## freestanding (101)-oriented Hf0.5Zr0.5O2 thin film 12 cation layers thick, cut from the ferroelectric orthorhombic Pca2_1 phase, polar axis along c, alternating Hf and Zr planes, clean surfaces
PBEsol on r2SCAN+rVV10 geometries results
remark: not checked against measurements; includes the effect of the field from its faces' net charge; it may have no barrier to the lower form; only metastable
excess energy per surface area (mean of both faces, relative to the crystal): 1.946 J/m²
energy relative to the bulk monoclinic (P21/c) phase: 427.7 meV per cation

## a free-standing (101) film of 8 cation layers cut from polar orthorhombic (Pca21) HfO2, polar axis c, at +1.5% biaxial strain, bare
HSE06 on r2SCAN+rVV10 geometries results
remark: not checked against measurements; includes the effect of the field from its faces' net charge; it may have no barrier to the lower form; only metastable
excess energy per surface area (mean of both faces, relative to the equally strained crystal): 1.835 J/m²
energy relative to the bulk monoclinic (P21/c) phase without strain: 624.8 meV per cation

## a free-standing (001) film of 6 cation layers cut from polar orthorhombic (Pca21) ZrO2, polar axis c, with 1 × (O added as a peroxide) on each face per 27 Å² cell, faces named by its polarization as cut
r2SCAN+rVV10 results
remark: not checked against measurements; the film left that phase as it relaxed, and what it became depends on the search
excess energy per surface area (mean of both faces, relative to the crystal and free O2 at 0 K): 1.773 J/m²
energy relative to the bulk monoclinic (P21/c) phase and free O2 at 0 K: 527.0 meV per cation
vacuum level at the polarization's positive face minus that at its negative face: -0.12 eV